DFT results

Within r²SCAN, from the optical spectrum, cubic CaMgCoH$_6$ (F-43m) is found to have a plasma frequency of the Drude term of 2.08 eV. Within r²SCAN, from the optical spectrum, Sr2La4Bi3O4Te (P4/mmm) is found to have a plasma frequency of the Drude term of 4.09 eV. Within r²SCAN+rVV10, from the optical spectrum, tetragonal AgCuZnGaSe$_4$ (I-4) is found to have a plasma frequency of the Drude term of 2.44 eV. Within r²SCAN, from the optical spectrum, cubic Mg$_3$ScO$_4$ (Pm-3m) is found to have a plasma frequency of the Drude term of 4.00 eV. BeB4 (Im-3m) was studied in r²SCAN, from the optical spectrum, where its plasma frequency of the Drude term equals 10.01 eV. rhombohedral Y$_3$N$_2$ (R-3m) was studied in r²SCAN+rVV10, from the optical spectrum, where its plasma frequency of the Drude term equals 2.70 eV. Within r²SCAN, from the optical spectrum, orthorhombic Zr$_3$N$_2$ (Pnma) is found to have a plasma frequency of the Drude term of 2.80 eV. Within r²SCAN, from the optical spectrum, tetragonal Ba$_2$TaO$_4$ (I4/mmm) is found to have a plasma frequency of the Drude term of 3.40 eV.